Computed values

[PBEsol] Al2O3 (space group R-3): bulk modulus = 199 GPa; vs lab value: Al2O3 (R-3c): bulk modulus = 252 GPa (300 K, isothermal, isotropic average from single-crystal moduli)
[LDA] LiAlSn (space group F-43m), on the lattice of LiAlGe: bulk modulus = 111 GPa